Relaxed structures from a DFT study of these cases:
- interstitial N in Hf2Si (I4/mcm)
- interstitial N next to a vacancy of Hf in Hf2Si (I4/mcm)
- off-center N on Si's site in Hf2Si (I4/mcm)

They can include metastable forms and reference structures, such as a clean host or a free molecule. Learned potentials proposed many of the starting structures, and made any amorphous part.

A periodic cell (Hf128NSi64), relaxed in r2SCAN:
193
Lattice="-13.1119 0 -10.3484 0 13.1119 -10.3484 0 -13.1119 -10.3484" pbc="T T T"
Hf -10.831 -0.997 -28.432
Si -13.109 0.019 -27.157
Hf -12.081 -2.247 -25.882
Hf -8.803 -1.026 -25.872
Hf -10.86 1.031 -25.872
Hf -12.083 4.306 -25.873
Si -9.83 -3.278 -24.573
Si -6.556 0.001 -24.578
Si -9.833 3.278 -24.578
Hf -12.084 -4.306 -23.279
Hf -7.584 -2.249 -23.282
Hf -10.861 -1.027 -23.281
Hf -4.309 -1.026 -23.283
Hf -8.806 1.028 -23.285
Hf -12.083 2.25 -23.282
Hf -10.86 5.525 -23.283
Hf -12.081 8.803 -23.273
Si -9.834 -3.278 -21.991
Si -6.559 0.003 -21.991
Si -9.831 3.275 -21.991
Si -13.109 6.537 -21.998
Hf -12.034 10.912 -20.76
Hf -12.083 -8.803 -20.697
Hf -8.808 -7.582 -20.698
Hf -10.863 -5.527 -20.699
Hf -7.586 -4.307 -20.697
Hf -12.085 -2.251 -20.701
Hf -5.536 -2.247 -20.699
Hf -8.808 -1.028 -20.698
Hf -2.281 -0.997 -20.723
Hf -10.862 1.026 -20.698
Hf -4.319 1.041 -20.693
Hf -7.584 2.25 -20.696
Hf -12.081 4.298 -20.699
Hf -5.528 4.306 -20.696
Hf -8.793 5.515 -20.693
Hf -10.831 7.553 -20.723
Si -9.832 -9.828 -19.404
Si -6.562 -6.558 -19.404
Si -9.835 -3.278 -19.403
Si -3.309 -3.278 -19.403
Si -6.562 0.002 -19.403
Si 0 0.031 -19.403
Si -9.832 3.272 -19.403
Si -3.28 3.284 -19.403
Si -6.55 6.554 -19.403
Si -9.803 9.834 -19.403
Hf -12.081 -10.854 -18.108
Hf -7.584 -8.806 -18.111
Hf -10.862 -7.582 -18.109
Hf -2.281 -5.559 -18.084
Hf -8.808 -5.527 -18.109
Hf -12.085 -4.305 -18.106
Hf -5.536 -4.309 -18.108
Hf -7.586 -2.249 -18.11
Hf -10.863 -1.029 -18.107
Hf -4.32 -1.021 -18.107
Hf -8.808 1.026 -18.109
Hf -2.257 1.042 -18.107
Hf -12.083 2.247 -18.11
Hf -5.529 2.251 -18.109
Hf -7.583 4.305 -18.109
Hf -10.854 5.514 -18.107
Hf -4.304 5.53 -18.109
Hf -8.792 7.577 -18.107
Hf -1.078 -2.2 -18.047
Hf -12.034 8.756 -18.047
Si -9.831 -9.831 -16.815
Si -6.559 -6.559 -16.815
Si -9.834 -3.278 -16.815
Si -3.297 -3.281 -16.808
Si -6.559 0.002 -16.815
Si -9.832 3.275 -16.815
Si -3.28 3.281 -16.815
Si -6.553 6.554 -16.815
Si -9.815 9.837 -16.808
Hf -7.583 -10.861 -15.521
Hf -5.529 -8.807 -15.521
Hf -8.806 -7.584 -15.521
Hf -2.252 -7.587 -15.524
Hf -10.861 -5.529 -15.525
Hf -4.309 -5.53 -15.524
Hf -7.584 -4.307 -15.525
Hf -1.031 -4.309 -15.533
Hf -12.084 -2.25 -15.527
Hf -5.536 -2.246 -15.518
Hf -8.804 -1.028 -15.525
Hf -2.261 -1.017 -15.513
Hf -10.862 1.029 -15.525
Hf -4.31 1.032 -15.522
Hf -7.584 2.25 -15.522
Hf -1.032 2.258 -15.518
Hf -12.08 4.298 -15.518
Hf -5.528 4.306 -15.522
Hf -8.802 5.524 -15.522
Hf -2.25 5.527 -15.525
Hf -10.851 7.573 -15.513
Hf -4.307 7.584 -15.525
Hf -7.576 8.802 -15.518
Hf -5.528 10.863 -15.525
Si -3.279 -9.834 -14.229
Si -6.556 -6.557 -14.229
Si 0 -6.56 -14.224
Si -9.83 -3.278 -14.234
Si -3.282 -3.278 -14.224
Si -6.556 0.003 -14.229
Si 0 0.004 -14.224
Si -9.831 3.278 -14.229
Si -3.281 3.278 -14.229
Si -6.556 6.553 -14.229
Si 0 6.552 -14.234
Si -3.282 9.834 -14.234
Hf -2.252 -12.081 -12.934
Hf -5.529 -10.861 -12.937
Hf -7.583 -8.807 -12.937
Hf -1.029 -8.806 -12.933
Hf -4.306 -7.584 -12.937
Hf -8.803 -5.53 -12.934
Hf -2.251 -5.529 -12.933
Hf -5.528 -4.307 -12.933
Hf -7.576 -2.246 -12.94
Hf -1.028 -2.25 -12.931
Hf -10.851 -1.017 -12.945
Hf -4.307 -1.028 -12.933
Hf -8.802 1.032 -12.936
Hf -2.25 1.029 -12.933
Hf -12.08 2.258 -12.94
Hf -5.528 2.25 -12.936
Hf -7.584 4.306 -12.936
Hf -1.032 4.298 -12.94
Hf -10.862 5.527 -12.933
Hf -4.31 5.524 -12.936
Hf -8.804 7.584 -12.933
Hf -2.261 7.573 -12.945
Hf -5.536 8.802 -12.94
Hf -1.031 10.865 -12.925
Si -3.281 -9.831 -11.643
Si -6.553 -6.559 -11.643
Si 0 -6.556 -11.643
Si -9.815 -3.281 -11.65
Si -3.278 -3.278 -11.643
Si -6.553 0.002 -11.643
Si 0 0 -11.643
Si -9.832 3.281 -11.643
Si -3.28 3.275 -11.643
Si -6.559 6.554 -11.643
Si -3.297 9.837 -11.65
Hf -1.031 -10.854 -10.35
Hf -7.576 -4.309 -10.35
Hf -1.027 -4.305 -10.352
Hf -8.792 -1.021 -10.352
Hf -2.249 -1.029 -10.351
Hf -10.854 1.042 -10.352
Hf -2.257 5.514 -10.352
Hf -4.32 7.577 -10.352
Hf -1.078 8.756 -10.412
Hf -2.25 -7.582 -10.349
Hf -4.304 -5.527 -10.349
Hf -5.525 -2.249 -10.348
Hf -4.304 1.026 -10.349
Hf -1.029 2.247 -10.348
Hf -7.583 2.251 -10.349
Hf -5.529 4.305 -10.349
Si 0 -6.555 -9.055
Si -3.277 -3.278 -9.055
Si -6.55 0.002 -9.056
Si 0 -0.001 -9.055
Si -3.28 3.272 -9.056
Si 0 6.525 -9.055
N 0 9.834 -9.055
Hf -1.029 -8.803 -7.761
Hf -2.249 -5.527 -7.759
Hf -5.525 -4.307 -7.761
Hf -1.027 -2.251 -7.757
Hf -7.576 -2.247 -7.759
Hf -4.304 -1.028 -7.76
Hf -8.793 1.041 -7.765
Hf -2.25 1.026 -7.76
Hf -5.528 2.25 -7.763
Hf -1.031 4.298 -7.759
Hf -4.319 5.515 -7.765
Si 0 -6.556 -6.467
Si -3.278 -3.278 -6.467
Si -6.553 0.003 -6.467
Si 0 0 -6.467
Si -3.281 3.275 -6.467
Si -0.003 6.537 -6.46
Hf -1.028 -4.306 -5.179
Hf -2.251 -1.027 -5.177
Hf -4.306 1.028 -5.173
Hf -1.029 2.25 -5.176
Si 0 0.004 -3.885
Si -0.003 0.019 -1.301

A periodic cell (Hf127NSi64), relaxed in r2SCAN:
192
Lattice="-13.1119 0 -10.3484 0 13.1119 -10.3484 0 -13.1119 -10.3484" pbc="T T T"
Si -13.106 0.004 -29.744
Hf -10.845 -1.011 -28.437
Si -13.11 0.001 -27.16
Hf -12.082 -2.251 -25.869
Hf -8.8 -1.027 -25.868
Hf -10.861 1.033 -25.866
Hf -12.094 4.315 -25.864
Si -9.831 -3.278 -24.577
Si -13.111 -0.001 -24.578
Si -6.552 0 -24.576
Si -9.836 3.28 -24.579
Hf -10.863 -7.583 -23.283
Hf -8.807 -5.527 -23.283
Hf -12.082 -4.308 -23.281
Hf -7.578 -2.252 -23.283
Hf -10.86 -1.028 -23.283
Hf -8.804 1.029 -23.284
Hf -12.086 2.252 -23.284
Hf -7.592 4.314 -23.281
Hf -10.869 5.505 -23.281
Si -9.831 -3.278 -21.989
Si -6.553 0 -21.993
Si -9.834 3.278 -21.988
N -12.937 9.659 -21.961
Hf -10.941 7.663 -20.786
Hf -12.085 -8.808 -20.696
Hf -8.81 -7.58 -20.693
Hf -10.863 -5.527 -20.695
Hf -7.582 -4.305 -20.696
Hf -12.082 -2.25 -20.705
Hf -5.518 -2.25 -20.699
Hf -8.803 -1.027 -20.7
Hf -2.252 -1.026 -20.688
Hf -10.862 1.033 -20.7
Hf -4.304 1.026 -20.706
Hf -7.584 2.251 -20.699
Hf -12.091 4.293 -20.696
Hf -5.529 4.306 -20.699
Hf -8.832 5.554 -20.706
Hf -12.017 10.895 -20.643
Si -9.835 -9.825 -19.397
Si -6.565 -6.555 -19.397
Si -9.831 -3.275 -19.403
Si -3.282 -3.284 -19.395
Si -13.11 -0.001 -19.408
Si -6.552 0.001 -19.407
Si -9.834 3.284 -19.409
Si -3.279 3.274 -19.407
Si -6.562 6.556 -19.409
Si -9.818 9.835 -19.397
Hf -8.799 -12.073 -18.103
Hf -12.082 -10.857 -18.104
Hf -7.589 -8.801 -18.101
Hf -10.869 -7.576 -18.096
Hf -4.317 -7.591 -18.103
Hf -8.814 -5.521 -18.096
Hf -2.267 -5.545 -18.089
Hf -12.083 -4.307 -18.086
Hf -5.533 -4.308 -18.104
Hf -1.025 -2.253 -18.109
Hf -7.58 -2.246 -18.114
Hf -10.855 -1.024 -18.112
Hf -4.303 -1.031 -18.113
Hf -8.801 1.035 -18.114
Hf -2.247 1.025 -18.113
Hf -12.084 2.248 -18.111
Hf -5.531 2.253 -18.115
Hf -7.59 4.312 -18.117
Hf -1.032 4.302 -18.114
Hf -10.867 5.536 -18.123
Hf -4.313 5.523 -18.114
Hf -8.814 7.589 -18.123
Hf -12.077 8.799 -18.107
Si -9.837 -9.824 -16.807
Si -6.566 -6.553 -16.807
Si -9.825 -3.27 -16.818
Si -3.279 -3.28 -16.812
Si -13.109 0.001 -16.824
Si -6.552 0.003 -16.821
Si -9.836 3.284 -16.821
Si -3.281 3.274 -16.821
Si -6.562 6.559 -16.821
Si -9.827 9.835 -16.812
Hf -12.082 -2.232 -15.587
Hf -7.585 -10.86 -15.519
Hf -5.53 -8.805 -15.519
Hf -8.828 -7.562 -15.51
Hf -2.251 -7.59 -15.52
Hf -10.896 -5.493 -15.495
Hf -4.311 -5.529 -15.518
Hf -7.593 -4.295 -15.516
Hf -1.027 -4.308 -15.52
Hf -5.524 -2.246 -15.522
Hf -8.8 -1.02 -15.523
Hf -2.249 -1.029 -15.52
Hf -10.859 1.032 -15.524
Hf -4.305 1.027 -15.529
Hf -1.032 2.246 -15.522
Hf -7.584 2.255 -15.529
Hf -12.084 4.304 -15.523
Hf -5.533 4.306 -15.529
Hf -8.808 5.53 -15.526
Hf -2.258 5.522 -15.523
Hf -10.863 7.585 -15.525
Hf -4.31 7.581 -15.524
Hf -7.582 8.806 -15.523
Hf -5.522 10.862 -15.521
Si -3.278 -9.838 -14.227
Si -6.558 -6.554 -14.23
Si 0 -6.558 -14.229
Si -9.868 -3.267 -14.206
Si -3.277 -3.279 -14.23
Si -13.103 -0.018 -14.222
Si -6.549 0.008 -14.235
Si -9.832 3.284 -14.232
Si -3.286 3.272 -14.235
Si -6.562 6.554 -14.232
Si -0.011 6.59 -14.206
Si -3.26 9.825 -14.222
Hf -10.829 -1 -12.956
Hf -2.278 7.551 -12.956
Hf -5.529 -10.86 -12.937
Hf -1.026 -8.812 -12.934
Hf -4.307 -7.586 -12.936
Hf -8.783 -5.521 -12.933
Hf -2.25 -5.53 -12.934
Hf -5.53 -4.304 -12.936
Hf -1.027 -2.251 -12.936
Hf -7.569 -2.235 -12.946
Hf -4.303 -1.028 -12.938
Hf -8.789 1.044 -12.934
Hf -2.25 1.025 -12.938
Hf -12.078 2.24 -12.938
Hf -5.531 2.253 -12.937
Hf -7.586 4.308 -12.935
Hf -1.043 4.291 -12.946
Hf -4.322 5.511 -12.934
Hf -5.518 8.8 -12.938
Hf -4.305 12.078 -12.939
Si -9.753 -3.254 -11.656
Si -0.024 6.475 -11.656
Si -3.278 -9.836 -11.644
Si -6.556 -6.556 -11.639
Si 0 -6.559 -11.641
Si -3.276 -3.279 -11.643
Si -13.104 -0.009 -11.648
Si -6.547 0.007 -11.641
Si 0.001 -0.002 -11.643
Si -9.833 3.285 -11.64
Si -3.285 3.269 -11.641
Si -6.563 6.555 -11.64
Si -3.269 9.826 -11.648
Hf -1.028 -10.872 -10.351
Hf -2.251 -7.587 -10.352
Hf -4.311 -5.527 -10.352
Hf -1.028 -4.308 -10.356
Hf -7.571 -4.299 -10.347
Hf -5.519 -2.243 -10.349
Hf -8.786 -1.015 -10.343
Hf -2.25 -1.028 -10.35
Hf -10.853 1.044 -10.344
Hf -4.304 1.026 -10.345
Hf -1.035 2.241 -10.349
Hf -7.584 2.253 -10.344
Hf -5.531 4.306 -10.344
Hf -2.263 5.508 -10.343
Hf -4.322 7.575 -10.344
Hf -1.061 8.739 -10.295
Si -0.003 -6.559 -9.055
Si -3.277 -3.28 -9.059
Si -6.549 0.005 -9.049
Si -3.283 3.271 -9.049
Si -0.001 6.54 -9.049
Hf -2.254 -5.535 -7.763
Hf -5.526 -4.306 -7.763
Hf -7.572 -2.246 -7.756
Hf -1.029 -2.249 -7.766
Hf -4.303 -1.029 -7.762
Hf -2.249 1.025 -7.762
Hf -5.529 2.251 -7.754
Hf -1.032 4.294 -7.756
Si -0.008 -6.565 -6.47
Si -3.279 -3.28 -6.476
Si -6.55 0.002 -6.462
Si -3.28 3.272 -6.462
Si -0.001 6.549 -6.464
Hf -1.046 -4.308 -5.238
Hf -2.232 -1.046 -5.171
Hf -4.295 1.017 -5.168
Hf -1.028 2.244 -5.173
Hf -0.896 -2.382 -2.605
Hf -2.244 1.027 -2.59

A periodic cell (Hf128NSi63), relaxed in r2SCAN:
192
Lattice="-13.1119 0 -10.3484 0 13.1119 -10.3484 0 -13.1119 -10.3484" pbc="T T T"
Hf -10.867 -1.023 -28.448
Hf -12.089 2.245 -28.448
Hf -12.083 -2.256 -25.862
Hf -8.802 -1.028 -25.866
Hf -10.856 1.029 -25.862
Hf -12.084 4.31 -25.866
Si -9.831 -3.281 -24.573
Si -6.547 -0.001 -24.575
Si -9.831 3.281 -24.573
Hf -12.083 -4.315 -23.281
Hf -7.578 -2.25 -23.282
Hf -10.859 -1.029 -23.282
Hf -8.797 1.029 -23.281
Hf -12.083 2.253 -23.282
Hf -10.861 5.534 -23.282
Si -9.831 -3.281 -21.991
Si -6.542 0.001 -21.99
Si -9.831 3.281 -21.991
Hf -12.102 -8.836 -20.694
Hf -8.811 -7.596 -20.699
Hf -10.861 -5.535 -20.698
Hf -7.579 -4.305 -20.698
Hf -12.084 -2.254 -20.7
Hf -5.517 -2.247 -20.699
Hf -8.799 -1.029 -20.698
Hf -2.134 -0.996 -20.709
Hf -10.858 1.028 -20.7
Hf -4.276 1.01 -20.694
Hf -7.577 2.251 -20.698
Hf -12.083 4.313 -20.698
Hf -5.516 4.301 -20.699
Hf -8.807 5.533 -20.698
Hf -10.865 7.595 -20.699
Hf -12.115 10.978 -20.709
Si -9.849 -9.852 -19.411
Si -6.556 -6.556 -19.405
Si -9.832 -3.281 -19.407
Si -3.263 -3.26 -19.411
Si -6.546 0 -19.406
Si -9.831 3.28 -19.407
Si -3.26 3.263 -19.411
Si -6.556 6.556 -19.405
Si -9.852 9.849 -19.411
Si 0 0 -19.317
Hf -8.81 -12.082 -18.105
Hf -7.591 -8.81 -18.114
Hf -10.865 -7.591 -18.112
Hf -8.807 -5.531 -18.111
Hf -12.084 -4.31 -18.115
Hf -5.521 -4.302 -18.114
Hf -7.582 -2.25 -18.111
Hf -1.023 -2.245 -18.1
Hf -10.863 -1.027 -18.122
Hf -4.302 -1.029 -18.105
Hf -8.802 1.028 -18.115
Hf -2.245 1.023 -18.1
Hf -12.085 2.249 -18.122
Hf -5.521 2.247 -18.112
Hf -7.581 4.305 -18.111
Hf -1.029 4.302 -18.105
Hf -10.862 5.53 -18.111
Hf -4.302 5.521 -18.114
Hf -8.81 7.591 -18.114
Hf -12.082 8.81 -18.105
Si -9.836 -9.836 -16.813
Si -6.556 -6.556 -16.818
Si -9.834 -3.277 -16.822
Si -3.276 -3.276 -16.813
Si -6.556 -0.001 -16.816
Si 0 0 -16.765
Si -9.835 3.278 -16.822
Si -3.276 3.276 -16.813
Si -6.556 6.556 -16.818
Si -9.836 9.836 -16.813
Hf -7.582 -10.862 -15.522
Hf -5.523 -8.807 -15.521
Hf -8.807 -7.581 -15.522
Hf -2.248 -7.59 -15.522
Hf -10.864 -5.522 -15.522
Hf -4.305 -5.531 -15.522
Hf -7.589 -4.305 -15.521
Hf -1.028 -4.31 -15.517
Hf -12.083 -2.255 -15.536
Hf -5.53 -2.25 -15.522
Hf -8.81 -1.03 -15.523
Hf -2.256 -1.029 -15.513
Hf -10.857 1.029 -15.536
Hf -4.31 1.028 -15.517
Hf -7.59 2.248 -15.522
Hf -1.029 2.256 -15.513
Hf -12.082 4.302 -15.523
Hf -5.531 4.305 -15.522
Hf -8.807 5.523 -15.521
Hf -2.25 5.53 -15.522
Hf -10.862 7.582 -15.522
Hf -4.305 7.589 -15.521
Hf -7.581 8.807 -15.522
Hf -5.522 10.864 -15.522
Si -3.27 -9.845 -14.227
Si -6.556 -6.556 -14.227
Si -0.001 -6.565 -14.226
Si -9.842 -3.267 -14.227
Si -3.281 -3.281 -14.225
Si -6.565 0.001 -14.226
Si 0 0 -14.214
Si -9.845 3.27 -14.227
Si -3.281 3.281 -14.225
Si -6.556 6.556 -14.227
Si 0.001 6.565 -14.226
Si -3.267 9.842 -14.227
Hf -10.909 -1.018 -12.957
Hf -12.094 2.203 -12.957
Hf -5.514 -10.866 -12.932
Hf -7.579 -8.807 -12.934
Hf -1.012 -8.835 -12.931
Hf -4.301 -7.594 -12.932
Hf -8.81 -5.518 -12.932
Hf -2.25 -5.534 -12.934
Hf -12.099 -4.277 -12.931
Hf -5.533 -4.305 -12.934
Hf -1.029 -2.253 -12.934
Hf -7.598 -2.246 -12.932
Hf -4.315 -1.029 -12.933
Hf -8.835 1.012 -12.931
Hf -2.253 1.029 -12.934
Hf -5.534 2.25 -12.934
Hf -7.594 4.301 -12.932
Hf -1.029 4.315 -12.933
Hf -10.866 5.514 -12.932
Hf -4.305 5.533 -12.934
Hf -8.807 7.579 -12.934
Hf -2.246 7.598 -12.932
Hf -5.518 8.81 -12.932
Hf -4.277 12.099 -12.931
Si -3.254 -9.858 -11.636
Si -6.556 -6.556 -11.641
Si 0.001 -6.57 -11.641
Si -9.858 -3.254 -11.636
Si -3.281 -3.281 -11.643
Si -6.57 -0.001 -11.641
Si 0 0 -11.644
Si -9.858 3.254 -11.636
Si -3.281 3.281 -11.643
Si -6.556 6.556 -11.641
Si -0.001 6.57 -11.641
Si -3.254 9.858 -11.636
Hf -0.996 -10.978 -10.361
Hf -2.247 -7.595 -10.351
Hf -7.596 -4.301 -10.351
Hf -2.254 -1.028 -10.352
Hf -10.978 0.996 -10.361
Hf -7.595 2.247 -10.351
Hf -1.028 2.254 -10.352
Hf -4.301 7.596 -10.351
Hf -4.305 -5.533 -10.349
Hf -1.029 -4.313 -10.349
Hf -5.535 -2.251 -10.349
Hf -8.836 -1.01 -10.345
Hf -4.313 1.029 -10.349
Hf -5.533 4.305 -10.349
Hf -2.251 5.535 -10.349
Hf -1.01 8.836 -10.345
Si 0 -6.566 -9.057
Si -3.281 -3.28 -9.058
Si -6.566 0 -9.057
Si 0 0 -9.063
Si -3.28 3.281 -9.058
Si 0 6.566 -9.057
Hf -2.25 -5.53 -7.762
Hf -5.531 -4.305 -7.763
Hf -7.591 -2.247 -7.763
Hf -1.027 -2.249 -7.774
Hf -4.31 -1.028 -7.767
Hf -2.249 1.027 -7.774
Hf -5.53 2.25 -7.762
Hf -1.028 4.31 -7.767
Hf -4.305 5.531 -7.763
Hf -2.247 7.591 -7.763
Si -0.001 -6.556 -6.468
Si -3.277 -3.278 -6.473
Si -6.556 0.001 -6.468
Si 0 0 -6.471
Si -3.278 3.277 -6.473
Si 0.001 6.556 -6.468
Hf -1.03 -4.302 -5.175
Hf -2.255 -1.029 -5.187
Hf -4.302 1.03 -5.175
Hf -1.029 2.255 -5.187
Si 0 0 -3.948
Hf -1.018 -2.203 -2.608
Hf -2.203 1.018 -2.608
N 0 0 -0.589

A periodic cell (Hf128NSi63), relaxed in r2SCAN:
192
Lattice="-13.1119 0 -10.3484 0 13.1119 -10.3484 0 -13.1119 -10.3484" pbc="T T T"
Si -13.111 0.003 -29.617
Hf -12.086 2.254 -28.453
Si -13.11 0 -27.155
Hf -12.085 -2.252 -25.862
Hf -8.804 -1.028 -25.867
Hf -10.86 1.028 -25.861
Hf -12.084 4.31 -25.865
Si -9.832 -3.281 -24.575
Si -6.549 0 -24.575
Si -9.832 3.281 -24.574
Hf -12.083 -4.314 -23.283
Hf -7.579 -2.25 -23.284
Hf -10.859 -1.029 -23.284
Hf -8.8 1.029 -23.283
Hf -12.084 2.254 -23.283
Hf -10.862 5.534 -23.283
Si -9.832 -3.281 -21.991
Si -6.545 0 -21.991
Si -9.832 3.281 -21.99
Hf -12.104 -8.84 -20.698
Hf -8.811 -7.595 -20.701
Hf -10.862 -5.534 -20.698
Hf -7.579 -4.304 -20.698
Hf -12.084 -2.254 -20.698
Hf -5.519 -2.245 -20.7
Hf -8.8 -1.029 -20.698
Hf -2.14 -0.98 -20.732
Hf -10.859 1.029 -20.697
Hf -4.281 1.012 -20.696
Hf -7.579 2.25 -20.697
Hf -12.084 4.314 -20.698
Hf -5.515 4.299 -20.7
Hf -8.807 5.533 -20.697
Hf -10.866 7.595 -20.701
Hf -12.112 10.947 -20.715
Si -9.845 -9.85 -19.411
Si -6.555 -6.555 -19.405
Si -9.832 -3.281 -19.407
Si -3.264 -3.253 -19.413
Si -6.55 0.001 -19.405
Si -9.833 3.28 -19.406
Si -3.257 3.263 -19.411
Si -6.555 6.555 -19.405
Si -9.852 9.845 -19.414
Hf -8.81 -12.083 -18.111
Hf -7.59 -8.809 -18.114
Hf -10.866 -7.591 -18.112
Hf -8.807 -5.531 -18.11
Hf -12.084 -4.31 -18.115
Hf -5.52 -4.301 -18.115
Hf -7.582 -2.25 -18.11
Hf -1.029 -2.247 -18.108
Hf -10.861 -1.028 -18.121
Hf -4.306 -1.027 -18.107
Hf -8.805 1.028 -18.113
Hf -2.252 1.027 -18.101
Hf -5.522 2.247 -18.111
Hf -12.085 2.251 -18.118
Hf -7.582 4.304 -18.109
Hf -1.029 4.303 -18.107
Hf -10.863 5.53 -18.109
Hf -4.302 5.521 -18.114
Hf -8.809 7.59 -18.114
Hf -12.084 8.811 -18.111
Hf -10.86 12.082 -18.109
Si -9.836 -9.836 -16.814
Si -6.555 -6.556 -16.817
Si -9.835 -3.277 -16.82
Si -3.276 -3.274 -16.815
Si -13.111 -0.001 -16.824
Si -6.558 0 -16.815
Si -9.838 3.277 -16.818
Si -3.276 3.277 -16.813
Si -6.556 6.556 -16.816
Si -9.837 9.835 -16.814
Hf -7.583 -10.862 -15.523
Hf -5.52 -8.811 -15.518
Hf -8.807 -7.581 -15.523
Hf -2.247 -7.592 -15.52
Hf -10.865 -5.521 -15.521
Hf -4.303 -5.53 -15.523
Hf -7.589 -4.304 -15.519
Hf -1.028 -4.309 -15.518
Hf -12.083 -2.255 -15.528
Hf -5.53 -2.25 -15.523
Hf -8.81 -1.029 -15.521
Hf -2.251 -1.026 -15.516
Hf -10.86 1.03 -15.525
Hf -4.31 1.028 -15.517
Hf -7.593 2.248 -15.519
Hf -1.027 2.252 -15.514
Hf -12.085 4.301 -15.522
Hf -5.531 4.304 -15.522
Hf -8.81 5.521 -15.517
Hf -2.25 5.53 -15.522
Hf -10.863 7.582 -15.523
Hf -4.302 7.592 -15.518
Hf -7.582 8.808 -15.523
Hf -5.521 10.865 -15.52
Si -13.11 -0.004 -14.362
Si -3.265 -9.857 -14.221
Si -6.555 -6.557 -14.228
Si -0.001 -6.566 -14.226
Si -9.842 -3.265 -14.222
Si -3.28 -3.28 -14.227
Si -6.565 0 -14.226
Si 0.001 0 -14.207
Si -9.856 3.265 -14.218
Si -3.28 3.281 -14.226
Si -6.556 6.557 -14.227
Si 0 6.567 -14.225
Si -3.257 9.849 -14.22
Hf -5.518 -10.866 -12.933
Hf -7.579 -8.808 -12.935
Hf -1.011 -8.84 -12.933
Hf -4.299 -7.598 -12.933
Hf -8.809 -5.518 -12.932
Hf -2.251 -5.535 -12.935
Hf -12.103 -4.271 -12.934
Hf -5.532 -4.305 -12.935
Hf -1.029 -2.253 -12.936
Hf -7.595 -2.247 -12.932
Hf -10.919 -1.013 -12.936
Hf -4.313 -1.029 -12.934
Hf -8.834 1.011 -12.933
Hf -2.253 1.029 -12.935
Hf -12.122 2.153 -12.909
Hf -5.534 2.251 -12.935
Hf -7.597 4.302 -12.932
Hf -1.029 4.315 -12.934
Hf -10.867 5.517 -12.931
Hf -4.304 5.534 -12.934
Hf -8.808 7.579 -12.935
Hf -2.247 7.599 -12.931
Hf -5.515 8.813 -12.932
Hf -4.279 12.102 -12.936
Si -3.254 -9.863 -11.642
Si -6.555 -6.557 -11.642
Si -0.001 -6.57 -11.641
Si -9.857 -3.257 -11.641
Si -3.28 -3.281 -11.642
Si -6.567 0 -11.642
Si 0 0 -11.643
Si -9.861 3.255 -11.643
Si -3.28 3.281 -11.642
Si -6.555 6.557 -11.642
Si 0 6.571 -11.643
Si -3.253 9.865 -11.641
Hf -1.004 -10.977 -10.372
Hf -2.247 -7.597 -10.352
Hf -7.595 -4.303 -10.351
Hf -10.931 1.008 -10.352
Hf -4.313 1.029 -10.35
Hf -7.596 2.247 -10.352
Hf -4.3 7.599 -10.351
Hf -1.01 8.841 -10.351
Hf -4.304 -5.533 -10.349
Hf -1.029 -4.314 -10.35
Hf -5.533 -2.251 -10.349
Hf -8.834 -1.012 -10.35
Hf -2.254 -1.028 -10.35
Hf -1.028 2.254 -10.349
Hf -5.532 4.305 -10.349
Hf -2.251 5.535 -10.349
Si 0 -6.567 -9.059
Si -3.28 -3.281 -9.058
Si -6.565 0 -9.058
Si 0.001 0 -9.076
Si -3.28 3.28 -9.058
Si -0.001 6.566 -9.058
Hf -2.25 -5.53 -7.761
Hf -5.53 -4.305 -7.761
Hf -1.027 -2.251 -7.771
Hf -7.592 -2.248 -7.764
Hf -4.31 -1.028 -7.767
Hf -2.251 1.026 -7.77
Hf -5.53 2.25 -7.762
Hf -1.028 4.31 -7.766
Hf -4.303 5.531 -7.762
Hf -2.247 7.593 -7.765
Si -0.001 -6.555 -6.468
Si -3.275 -3.276 -6.471
Si -6.557 0 -6.469
Si -3.276 3.275 -6.47
Si 0 6.556 -6.468
Hf -1.029 -4.301 -5.175
Hf -2.253 -1.026 -5.183
Hf -4.305 1.027 -5.177
Hf -1.029 2.248 -5.178
Hf -1.005 -2.144 -2.57
Hf -2.145 0.989 -2.559
N -0.281 0.065 -1.245
